Calculated properties

r2SCAN gives Sc2AlGe2 (C2/m) a reflectance at 450 nm of 51 %, a reflectance at 550 nm of 52 %, a reflectance at 633 nm of 53 % and a reflectance at 650 nm of 54 %.
r2SCAN+U predicts that KNi(CO<sub>3</sub>)<sub>2</sub> (R-3, No. 148) has a reflectance at 450 nm of 7 %, a reflectance at 550 nm of 4 %, a reflectance at 633 nm of 6 % and a reflectance at 650 nm of 6 %.
r2SCAN gives ordered Sr<sub>0.25</sub>Ca<sub>0.75</sub>Ag (Pmm2, No. 25) a reflectance at 450 nm of 65 %, a reflectance at 550 nm of 67 %, a reflectance at 633 nm of 69 % and a reflectance at 650 nm of 69 %.
r2SCAN predicts that CaYPdGa (F-43m, No. 216) has a reflectance at 450 nm of 37 %, a reflectance at 550 nm of 31 %, a reflectance at 633 nm of 27 % and a reflectance at 650 nm of 28 %.